With DFT (r2SCAN), we obtain for Si replacing Ga at a mixed edge–screw threading dislocation with an a+c Burgers vector in GaN [P63mc] (Burgers vector 1/3⟨11-23⟩, line along [0001], glide plane (1-100), lowest core structure found, one defect per 10.4 Å of line) (remark: this method missed its lab check in Si; the core shifts or is rebuilt, so it depends on the defects' spacing; may not be converged with the cell's size; the clean core glided as it trapped holes) a defect–dislocation binding energy at E_F = E_V + 0.5 eV, positive for attraction of 0.96 eV and a defect–dislocation binding energy at E_F = E_V + 1.99 eV, positive for attraction of 1.14 eV.

With RPBE//r²SCAN+rVV10, we obtain for the reaction GeH3* → GeH2* + H* (decomposition of an adsorbed fragment; the group's H moves to a surface Si atom that is three or more bonds from its site, and its Ge atom bonds to a surface Si atom that is two bonds from its site) at the two atoms of one dimer (Si-GeH3 and Si-H) on Si(001)-2×1 surface with a single subsurface C atom beneath the reactive site, otherwise clean (2.36 nm² cell) (remark: not checked against measurements; other bonds change too) a Δ_rE of -1.38 eV.

With hybrid DFT (HSE06), we obtain for a gallium–oxygen divacancy (V_Ga–V_O) in InGaZnO4 [P2/m] (with its cations ordered, in its lowest form at each charge) (remark: not checked against measurements) a charge-state -1 relaxation volume, Fermi level pinned to the valence band edge of 3.8 Å³, a ΔV_rel (q = -1, E_F = E_C) of 0.1 Å³, a ∂E^f/∂ε_biax, (001) plane, tensile ε > 0, q = -1, E_F = VBM of -176 meV/% and a formation energy change per unit tensile strain under [100] uniaxial stress, q = -1, E_F at the valence band maximum of -41 meV/%.

With r²SCAN ΔSCF, we obtain for an N atom (bonded to 4 Ti at 1.85 to 2.43 Å; 2.2 Å from the defect's centre; 0.4 Å into the electrode from the electrode's outer plane that the polarization points towards) at interstitial O (2.6 Å into the electrode from the electrode's outer plane that the polarization points towards) in a stack of orthorhombic Hf0.5Zr0.5O2 between TiN(111) electrodes with 5.6 more O per nm² (remark: atoms' shifts narrowly missed their lab check; one small model of the interface; the oxide has a head-to-head domain wall) a XPS binding-energy shift of N 1s from the same atom's defect-free value of -1.35 eV.

With B3LYP-D4/C-PCM, we obtain for the F⁻ pathway for Si–O cleavage of the SiO_xN_y model cluster Si(NHSiH3)(OSiH3)(OH)-OSiH3 in water (3 further explicit waters, etchant at 1 mol/L, associative path) (remark: this method missed its lab check) a free-energy increase ΔG at 25 °C between the two states identified by ωB97M-V as setting the barrier of 79.0 kJ/mol.

With r²SCAN+rVV10, we obtain for HfI4 adsorbed on a full inhibitor layer of butanethiol (bound by BuSH → C4H9* + S* + ½ H2; 2.7 per nm²) on W(110) (clean surface) (1.48 nm² cell) a shortest distance from the molecule's Hf to an inhibitor's S of 2.71 angstrom, a height of the precursor's Hf relative to the undisturbed layer's topmost non-H atom of 0.0 angstrom and a net QTAIM (Bader) charge of the adsorbed species of -0.04 e.

With ωB97X-D3(BJ), we obtain for the reactant complex of the gas-phase ligand exchange Ir(acac)(CO)2 + AlH3 → IrH(CO)2 + AlH2(acac) (singlet; acac: acetylacetonate) an Ir–O distance (bond broken in the reaction) of 2.06 angstrom, a Mayer bond order of the Ir–O bond broken in the reaction of 0.71, an Al–H distance (bond broken in the reaction) of 1.60 angstrom, a Mayer bond order of the Al–H bond broken in the reaction of 0.92, a d(Ir–H) for the bond formed by the reaction of 3.15 angstrom and a bond order (Mayer) of the Ir–H bond formed on going from reactants to products of 0.00.

Calculations on InAs (F-43m) with S on 3.12% of the As sites (5.6×10²⁰ cm⁻³) (periodic array of neutral dopants, at the undoped r2SCAN+rVV10 lattice, no spin-orbit coupling) with TASK on r²SCAN geometries (remark: not checked against measurements) yield a height of the Fermi level above the conduction band bottom for rigid-band doping of the pure crystal to the same free-electron density of 1.256 eV and a Fermi-level DOS of the undoped crystal in the rigid-band approximation (RBA) at the same electron density n of 3.1e+21 per eV per cm³.

Calculations on P on O's site in wurtzite BeO [P63mc] (charge -1, no free-carrier scattering, 1e20 defects/cm³, 300 K, relaxation-time approximation) with PBEsol (partly with r²SCAN force constants) + T-matrix and Boltzmann transport (remark: the same calculation in r2SCAN missed its lab check on dopants that give free carriers; the defect's scattering is probably a little low; the change in the bonds probably reaches beyond the atoms calculated) yield an upper cutoff frequency for 50% of the cumulative phonon thermal conductivity of 7.4 THz and a phonon MFP Λ at κ_cum/κ_L = 50% of 60 nm.

Calculations on oxygen interstitial defect in amorphous In-Ga-Zn oxide of metal composition In:Ga:Zn = 3:2:1 (at a site where it rests at charge 0 as a peroxide ion, with O bonded to In at 2.15 Å, Zn at 2.17 Å, In at 2.55 Å, and O bonded to Ga at 1.88 Å, Zn at 2.19 Å) with DD-PBE0 (remark: a learned potential made the glass; not checked against measurements, and a related check on crystals missed; a single hole may be bound too weakly; one site in one model) yield a trap depth E_c − E_t (-/0) of 0.83 eV, a trap depth E_c − E_t (2-/-) of 1.54 eV, a trap level E_t − E_v (-/0) of 2.44 eV and a trap level E_t − E_v (2-/-) of 1.73 eV.

Calculations on an O atom (bonded to 1 In and 2 Ga; 3.17 Å from the defect) at an O vacancy holding two H (charge 0; as two H on metals; the missing O was bonded to 4 In; nearest metals In at 1.9 Å, In at 2.4 Å, In at 2.6 Å, In at 3.5 Å and In at 3.6 Å) in amorphous In-Ga-Zn-O (In:Ga:Zn = 2:1:1) with DFT (r2SCAN) (remark: such values missed their lab check; a learned potential made the glass; includes a lasting rearrangement of the glass) yield a NQCC C_Q for ¹⁷O of 5.32 MHz and an EFG asymmetry parameter η of 0.54.

Calculations on the reaction Hf(NEtMe)4 → Hf(NEtMe)3* + NEtMe* (Hf(NEtMe)4 = tetrakis(ethylmethylamido)hafnium) at a full inhibitor layer of ethanol (bound by EtOH → C2H5O* + ½ H2; 5.7 per nm²), less one molecule per cell, on Ru(0001) (clean surface) (1.57 nm² cell, gas at 10 Pa) with transition-state theory on optB88-vdW//r²SCAN+rVV10 (remark: not checked against measurements; a product has no bond to the surface, and might desorb; from a constrained structure, not a true saddle; includes a rearrangement of the surface; the inhibitors move aside, over an unknown barrier; the product can fall back, so it assumes a further step that takes 1 s; with estimated vibrations) yield a log10(net TOF / s⁻¹) at 150 °C, without competing reactions of -7.5, a log10(net TOF / s⁻¹) at 250 °C, without competing reactions of -7.4 and a log10(net TOF / s⁻¹) at 350 °C, without competing reactions of -8.1.

Calculations on t-phase HfO2 (P42/nmc) with 18.8% Sc (cation-site basis) and 4.69% compensating O vacancies (O-site basis) (stress-free, one quasi-random Hf26Sc6O61 cell) with DFT-PBEsol (remark: the same calculation in r2SCAN+rVV10 missed its lab check; the polar phase is strongly distorted; a more distorted form of the stress-free polar phase is lower; the tetragonal cell is distorted, and is tetragonal only on average; nearer to cubic than to tetragonal) yield a total energy difference with respect to the polar Pca2_1 polymorph of -35.2 meV per formula unit.

Calculations on the [VF2(OH)(H2O)3]⁺ cation in water (octahedral, doublet) with B3LYP-D4/C-PCM with no outer waters yield a bond distance d(O–H) for the H with the most positive atomic charge of 0.974 angstrom, a ZPVE of 245.0 kJ/mol and a CN_V of 6.

With transition-state theory on rev-vdW-DF2//r²SCAN+rVV10, we obtain for the reaction O-H* + Ru(tmm)(CO)3 → O-Ru(CO)3(tmm·H)* (Ru(tmm)(CO)3 = tricarbonyl(trimethylenemethane)ruthenium) at a full inhibitor layer of butyl(dimethylamino)dimethylsilane (bound by SiMe2(nBu)(NMe2) + H* → SiC6H15* + C2H7N; 2.1 per nm²) on amorphous SiO2 with 4.1 OH per 100 Å² of surface (1.45 nm² cell, gas at 10 Pa) (remark: not checked against measurements; from a constrained structure, not a true saddle; one patch of a glass that a learned potential made; the slab has a lower form; with estimated vibrations) an Arrhenius activation energy of the reaction from the adsorbed state at 250 °C of 1.39 eV, a log10 of the surface reaction rate constant relative to the adsorbed state, k in s⁻¹, T = 250 °C of -1.5, a log10 of the reverse rate constant in s⁻¹ at 250 °C of 7.1 and a log10 of the site-normalized forward reaction rate in s⁻¹ at 250 °C, treating the reaction as irreversible of -12.2.

With rev-vdW-DF2, we obtain for the reaction SiCl3I* → SiCl2I* + Cl* on Si-terminated NiSi2(111) a transition-state Si–Cl bond length for the bond being broken of 2.65 angstrom, a modulus of the imaginary harmonic frequency of the transition structure on a rigid slab of 126 cm-1, a q_Bader(ads) at the TS of -0.65 e and a ΔZPE‡ (forward) of -0.05 eV.

With optB88-vdW//r²SCAN+rVV10, we obtain for the reaction [C4H7O2]* + HfCp(NMe2)3 → NMe2* + [C4H7O2]Hf(C5H5)(NMe2)2* (HfCp(NMe2)3 = (cyclopentadienyl)tris(dimethylamido)hafnium) at a full inhibitor layer of butanoic acid (bound by nPrCOOH + OH* → C4H7O2* + H2O; 5.0 per nm²), less one molecule per cell, on amorphous HfO2 with 6.7 OH per 100 Å² of surface (1.19 nm² cell) (remark: not checked against measurements; from a constrained structure, not a true saddle; one patch of a glass that a learned potential made) an energy of the transition state with respect to the separated reactants of 2.99 eV and a transition-state energy relative to the adsorbed state of 4.25 eV.

With r²SCAN+rVV10, we obtain for monoclinic (P21/c) ZrO2 with Sc on 6.25% of the cation sites and compensating vacancies on 1.56% of the O sites (clamped to the polar phase's (001) plane at +3% biaxial strain, in its own lowest orientation, one quasi-random Zr30Sc2O63 cell) a cell volume per cation of 35.60 Å³ and a half the trace of the in-plane stress tensor (tensile positive) of 3.8 GPa.

Calculations on gaseous MoCl3Br2⁺ (singlet, cation of: dibromotrichloromolybdenum) with ωB97X-D3(BJ) (remark: a ground state's spin is unsure) yield a vibrational zero-point energy of 0.179 eV, a lowest harmonic vibrational wavenumber of 23 cm-1 and a highest vibrational frequency in the harmonic approximation of 464 cm-1.

Calculations on the reaction Ru(EtCp)2 → Ru(EtCp)* + EtCp* (Ru(EtCp)2 = bis(ethylcyclopentadienyl)ruthenium) on native copper oxide modeled as Cu2O(100) with 5.6 bridging OH nm⁻² (1.43 nm² cell) with optB88-vdW//r²SCAN+rVV10 (remark: r2SCAN+rVV10 missed its lab check on barriers; the saddle may be that of another motion) yield a transition-state energy relative to the adsorbed state of 3.30 eV and an energy of the transition state with respect to the separated reactants of 2.13 eV.

Calculations on the reactant complex of the gas-phase ligand exchange Cu(iPr-amd) + Al(CH3)2Cl → CuCl + Al(iPr-amd)(CH3)2 (singlet; iPr-amd: N,N'-diisopropylacetamidinate) with PW6B95-D3(BJ)//ωB97X-D3(BJ) (remark: not checked against measurements) yield an enthalpy relative to the separated reactants at 298 K of -237.8 kJ/mol.

Calculations on the reaction MoF6* → MoF5* + F* on Mo(111) with rev-vdW-DF2 (remark: this method puts whole depositions too far uphill) yield an energy of reaction with all species adsorbed separately of -2.36 eV.

Calculations on InGaZnO4 (R3m) containing 3.1×10²¹ cm⁻³ of Hf_Zn defects (25% of Zn sites) (crystal with Ga and Zn in separate layers, periodic array of neutral dopants, at the undoped r2SCAN lattice, no spin-orbit coupling) with TASK on r²SCAN geometries (remark: not checked against measurements) yield a zone-folding-corrected Fermi velocity ratio v_F(doped)/v_F(undoped band) of 0.99, a Bloch character of the unfolded band at the Fermi energy of 92 %, a Hf character of the band at the Fermi surface of 2.6 % and a site-projected band weight at the Fermi surface (replaced atom, before doping) of 1.9 %.

With DFT-PBEsol, we obtain for the step running along the [011] direction on the (100) facet of TiN [Fm-3m] (unreconstructed, one layer high, from the vicinal (3 -1 1) surface with terraces 4.5 Å wide, lowest-energy edge termination in PBEsol at midway chemical potentials, whose least coordinated atom is N with 3 neighbours, with 0.5 more N atoms per period than the crystal and its terraces would have) (remark: such dipoles came out smaller than the few measured ones) a step dipole moment per repeat unit (positive when it reduces the work function) of -0.598 D.